Calculated properties

Formula	System	Method	Remark	Result
polar orthorhombic (Pca21) HfO2 with La on 6.25% of the cation sites and compensating vacancies on 1.56% of the O sites	(001) film at -3% biaxial strain, one quasi-random Hf30La2O63 cell, uniform polarization reversal with the polar and spacer layers swapping roles	DFT (PBEsol)	the same calculation in r2SCAN+rVV10 missed its lab check; real films switch at far lower fields	intrinsic coercive field for forward switching, from the steepest slope of the energy path 13.3 MV/cm; intrinsic switching field from the maximum slope of the energy path, backward 7.0 MV/cm
Si(100)-(2×1) surface with all dimers doubly occupied by F (one per dimer atom)	one impact of a neutral 50 eV Ar atom, θ = 0°, impact point 0.1 Å from the uppermost Si atom, impact parameter 0.59 Å to an F at +1.5 Å and 0.10 Å to an Si at 0 Å relative to the top, Ts = 0 K, depth positive below the highest host atom, negative above	r2SCAN molecular dynamics	one trajectory, not a mean	Ek(projectile) at t = 25.8 fs 15.13 eV; Ek(projectile) at t = 34.4 fs 8.53 eV; Ek(projectile) at t = 73.3 fs 0.84 eV; Ek(projectile) at t = 114.2 fs 0.32 eV; Ek(projectile) at t = 149.9 fs 0.94 eV; Ek(projectile) at t = 203.9 fs 1.13 eV